Simulation summary

Within GGA-PBEsol, Ru<sub>2</sub>PtPdNi<sub>4</sub> (Pmm2, #25) (-1% biaxial strain parallel to (010)) is found to have an average DOS within approximately ±0.2 eV of the Fermi level of 1.694 states/eV per atom, an energy difference ΔE with respect to the unstrained lattice of 2.452 meV atom⁻¹ and a mean in-plane stress σ<sub>∥</sub> (positive = tensile) of -3.243 GPa.
Within PET-OMat-S (machine-learned potential), Mg<sub>4</sub>Pt<sub>3</sub>Al (P4/mmm, #123) is found to have a bulk modulus B of 104 GPa.
HfIrCuIn (F-43m, #216) was studied in PET-OMat-S (machine-learned potential) (remark: without LO-TO splitting), where its highest optical phonon frequency at Γ equals 157 cm-1.
Within WC, YHfPt2 (P4/mmm) is found to have an average Fermi velocity of 4.523 10⁵ m/s.